Computed values

A Zr_Sc center (site 2 of 4) in Sc6CoAg2 (No. 38) (1 in 18) was studied in r²SCAN, where its length of lattice vector a equals 3.415 Å, its unit-cell edge length b equals 14.29 Å, its c lattice constant equals 7.688 Å, its ⟨d⟩ from the doped site to its 2 NNs equals 2.551 Å and its relative change in mean atomic volume equals -0.190 %. Within SevenNet-l3i5 (machine-learned potential), BaSrSnO4 (No. 36) is found to have a max. Γ phonon freq. (computed cell) of 675.2 cm⁻¹ and a mixing enthalpy with respect to Cmce Sr2SnO4 and Cmce Ba2SnO4 of 18.38 meV atom⁻¹. Within HSE, a Ga_Pt center (site 5 of 7) in Pt7Ag5 (No. 8) (1 in 21) is found to have a near-Fermi-level density of states (DOS, window half-width ≈ 0.4 eV) of 0.558 states/eV per atom. Within HSE, a neutral V_Si center (10-fold site) in ordered Zr0.5Ti0.5PtSi (No. 160) (24-atom cell, from the pure elements) (remark: doubtful: it includes the strain energy of another functional's geometry) is found to have a formation energy of 4.22 eV. NiCu4Ag2Zn (No. 123) was studied in mBEEF (remark: doubtful: it includes the strain energy of another functional's geometry), where its mixing enthalpy with respect to P4/mmm NiCu6Zn and P4/mmm NiAg6Zn equals 58.35 meV atom⁻¹. TaTi2WMo2 (No. 123) was studied in r²SCAN, where its near-Fermi-level density of states (DOS, window half-width ≈ 0.4 eV) equals 1.285 states/eV per atom, its arithmetic mean of the Voigt and Reuss shear moduli equals 32.85 GPa, its aggregate Young's modulus Y (VRH) equals 93.52 GPa, its elastic modulus C11 equals 281.7 GPa, its elastic modulus C12 equals 159.7 GPa and its elastic modulus C13 equals 171.2 GPa. Within GGA-PBEsol, Ag6InAl (R-3) is found to have a near-Fermi-level density of states (DOS, window half-width ≈ 0.4 eV) of 0.266 states/eV per atom. A Sc_Sn center in 2H-tin disulfide (No. 164) (1 in 9) was studied in AK13, where its theoretical largest gap near EF equals 1.952 eV and its theoretical energy of the lowest unoccupied state relative to the highest occupied state equals 0.000 eV. Measurements on undoped SnS2 (P-3m1) find a band gap of 2.31 eV. Within r²SCAN, a Pb_As center in La4BiAs2 (No. 11) (1 in 8) is found to have an energy of substitution of 2.31 eV. Within PET-OMat-S (machine-learned potential), ScMnS2 (No. 123) is found to have an arithmetic mean of the Voigt and Reuss shear moduli of 43.11 GPa, an aggregate Young's modulus Y (VRH) of 111.2 GPa, a mixing enthalpy with respect to Fm-3m ScS and Fm-3m MnS of -30.46 meV atom⁻¹, a Hill-averaged Poisson ratio of 0.290, a longitudinal acoustic velocity (polycrystalline average) of 6.094 km/s and a S-wave velocity of the polycrystalline material of 3.316 km/s. Within GGA-PBEsol, PbCdSn2Se4 (No. 66) is found to have an E_form of -0.46 eV atom⁻¹. Within r²SCAN, a neutral V_As center in Ga3P2As (No. 186) (36-atom cell) (remark: doubtful: the moment doesn't fit the electron count, so bands are partly filled on this k-mesh) is found to have a total spin moment per cell of 0.875 μB and a maximum local spin moment of 0.101 μB.